Within PET-OMAD-S (machine-learned potential), MgTaIrZn (F-43m) is found to have a formation energy of -0.30 eV per atom. Within PET-OMat-S (machine-learned potential), CaLaZn4 (F-43m, cubic) is found to have a formation energy of -0.29 eV per atom. Cd2HgIn3Sb3S3 (Cm, monoclinic) was studied in r²SCAN, where its formation energy equals -0.39 eV per atom. Within r2SCAN+SOC, B3P2Sb (P3m1, trigonal) is found to have a formation energy of -0.06 eV per atom. CaAlBiO (P63mc, hexagonal) was studied in AM05 (remark: doubtful: it includes the strain energy of another functional's geometry), where its formation energy equals -1.43 eV per atom. Cd3Zn5O8 (P3m1) was studied in r²SCAN, where its formation energy equals -1.41 eV per atom. Ti3MoNi2 (P4/mmm, tetragonal) was studied in r²SCAN, where its formation energy equals -0.28 eV per atom. Within r2SCAN+rVV10, inverse Heusler Co2NiGa is found to have a formation energy of -0.13 eV per atom. Within r²SCAN, copper(II) sulfate (I-4, tetragonal) is found to have a formation energy of -1.20 eV per atom. In the lab, CuSO4 (Pnma) shows a formation enthalpy of -769.86 kJ/mol (298 K). Within GGA-PBEsol, Hf2InS (R3m, rhombohedral) is found to have a formation energy of -0.82 eV per atom. Sc4Ga7Si (Cm) was studied in r2SCAN+D3(BJ), where its formation energy equals -0.48 eV per atom. Ti3HfAl8 (P3m1, trigonal) was studied in r²SCAN, where its formation energy equals -0.43 eV per atom. Within HSE, B4P3N (Imm2, orthorhombic) (remark: doubtful: it includes the strain energy of another functional's geometry) is found to have a formation energy of -0.17 eV per atom. ZrWSe3Te (P3m1) was studied in mBEEF (remark: doubtful: it includes the strain energy of another functional's geometry), where its formation energy equals -0.66 eV per atom. Within HSE, Ba2CuAl2 (R-3m) is found to have a formation energy of -0.20 eV per atom. Within PET-OMAD-S+D3(BJ) (machine-learned potential), BiSb3Te6 (Pm, monoclinic) is found to have a formation energy of -0.15 eV per atom. Within RPA@r2SCAN, silver metaborate (I-42d, tetragonal) is found to have a formation energy of -1.57 eV per atom. ZrRu3B (Pm-3m, cubic) was studied in DFT-LDA, where its formation energy equals -0.43 eV per atom. Within HSE, HfNbRuN3 (P312, trigonal) is found to have a formation energy of -0.75 eV per atom. Within HSE, Ag2ZnPbS4 (I-4, tetragonal) is found to have a formation energy of -0.36 eV per atom. gallium niobate (I-4m2, tetragonal) was studied in GGA-PBEsol, where its formation energy equals -2.33 eV per atom. Within GGA-PBEsol, Ti2MoRu (P4/mmm, tetragonal) is found to have a formation energy of -0.42 eV per atom. CaMg2Ga2N4 (Cm, monoclinic) was studied in PET-MAD-S 1.6 (machine-learned potential), where its formation energy equals -0.85 eV per atom. Within PET-MAD-S 1.6 (machine-learned potential), CuMgAs (P63mc, hexagonal) is found to have a formation energy of -0.39 eV per atom. Ta2Nb4MoW5 (Cm, monoclinic) was studied in HSE, where its formation energy equals -0.05 eV per atom. B4As3P (P-43m, cubic) was studied in DFT-LDA, where its formation energy equals -0.13 eV per atom. Ga6AlSb7 (R3m, rhombohedral) was studied in PET-MAD-S 1.6 (machine-learned potential), where its formation energy equals -0.24 eV per atom. YPt3Ge (P4mm, tetragonal) was studied in HSE, where its formation energy equals -1.08 eV per atom. Within AM05, Mg5Sc3 (I4/mmm, tetragonal) (remark: doubtful: it includes the strain energy of another functional's geometry) is found to have a formation energy of -0.03 eV per atom. SrLaZn2Sb2 (P-3m1, trigonal) was studied in r²SCAN, where its formation energy equals -0.81 eV per atom. Within DFT-LDA, HfPd2Al (P63/mmc, hexagonal) (remark: doubtful: it includes the strain energy of another functional's geometry) is found to have a formation energy of -0.87 eV per atom. Rb3La3S3Te2Se (Cm, monoclinic) was studied in GGA-PBEsol, where its formation energy equals -1.72 eV per atom.